DFT results

* Si, substitutional Cd (Cd$_\text{Si}$), 1/54 substitution: AM05 (remark: doubtful: it includes the strain energy of another functional's geometry) substitution energy E$_{sub}$ 2.1 eV
* ordered In$_{0.6}$Ga$_{0.4}$As$_{0.2}$Sb$_{0.8}$ (space group Cm): MACE-MPA-0+D3(BJ) (machine-learned potential) min. optical phonon freq. at Γ (imag. as negative) 37.11 cm^-1
* Sc$_2$MoAl$_3$ (space group R$\bar{3}$m), neutral Mo antisite on the Sc site (Mo$_\text{Sc}$), 24-atom supercell, elemental reference states: TPSS (remark: doubtful: it includes the strain energy of another functional's geometry) defect formation energy 1.6 eV
* WTiMo2S8 (space group Pmm2, no. 25): HSE06+D3(BJ) density of electronic states g(E) within roughly 0.4 eV on either side of the Fermi level 0.175 states/eV per atom
* Nb$_2$Mn$_3$Pd (space group P6$_3$/mmc), Li incorporated on the Pd sublattice (Li$_\text{Pd}$), 1/6 substitution: r²SCAN+rVV10+SOC (remark: doubtful: the average over energy may be far from the value at the Fermi level itself, and can even change the other way) density of electronic states g(E) within roughly 0.4 eV on either side of the Fermi level 0.861 states/eV per atom
* FrRbSb3 (space group Fmmm), P substituting for Sb (site 1 of 2), 1 in 18: PET-MAD-S 1.6 (machine-learned potential) substitution energy E$_{sub}$ 0.1 eV
* NaLiTe (space group P4/nmm): PET-OMAD-S (machine-learned potential) bulk modulus B$_0$ 24 GPa
* Ti3IrO (space group I4/mcm), neutral O vacancy, 30-atom cell: HISS density of electronic states g(E) within roughly 0.4 eV on either side of the Fermi level 0.435 states/eV per atom
* Cu$_2$Al, slab model of the (10$\bar{1}$0) surface, ~11 Å thick ({211} of the parent cubic lattice), outermost Al replaced by In: r2SCAN meta-GGA work function 4.4 eV
* K2Cu3Ge5O14 (space group P-1), Pb substituting for Ge (site 3 of 3), 1 in 5: HSEsol (remark: doubtful) theoretical max. energy gap near E$_F$ 2.423 eV
* ordered LaPd$_2$In$_{0.5}$Al$_{1.5}$ (space group C222), neutral Al antisite on the La site (Al$_\text{La}$), periodic cell with 30 atoms: DFT (PBEsol) density of electronic states g(E) within roughly 0.4 eV on either side of the Fermi level 0.610 states/eV per atom
* ordered Li$_2$TlI$_{0.5}$Cl$_{2.5}$ (space group I$\bar{4}$2m): HSE06 hybrid DFT G$_H$ 7.14 GPa, VRH Young's modulus 18.97 GPa, ΔE$_{mix}$ vs. P$\bar{4}$m2 Li$_2$TlI$_3$ and P$\bar{4}$m2 Li$_2$TlCl$_3$ 27.73 meV atom⁻¹, polycrystalline Poisson's ratio ν (Hill average) 0.329, longitudinal wave speed c$_L$ in a polycrystal 2.646 km s⁻¹, shear sound speed (polycrystalline) 1.336 km s⁻¹